DFT results

At the TM level, ZnHfPtPd (space group F-43m) (remark: doubtful: it includes the strain energy of another functional's geometry) shows an enthalpy of formation of -0.77 eV atom⁻¹.
At the HSE06 level, Pt5CdP (space group P4/mmm) shows an enthalpy of formation of -0.51 eV atom⁻¹.
At the GGA-PBEsol level, La2BaO4 (space group Cmcm) shows an enthalpy of formation of -3.19 eV atom⁻¹.
At the HSE06 level, AlInB2SbP3 (space group Pmm2) shows an enthalpy of formation of -0.01 eV atom⁻¹.
According to OFR2, SnAl3Sr2 (space group R-3m) (remark: doubtful: it includes the strain energy of another functional's geometry) has an enthalpy of formation of -0.38 eV atom⁻¹.
At the PET-OMat-S (machine-learned potential) level, Ga3In2P4As (space group R3m) shows an enthalpy of formation of -0.29 eV atom⁻¹.
According to r2SCAN+rVV10, In5AlAs3Bi3 (space group P3m1) has an enthalpy of formation of -0.16 eV atom⁻¹.
According to r2SCAN+D3(BJ), ZrBaO3 (space group R-3) has an enthalpy of formation of -3.51 eV atom⁻¹. In experiments on ZrBaO3 (cubic, Pm-3m), the formation enthalpy is -1769 kJ/mol, or -3.6669 eV/atom (298 K).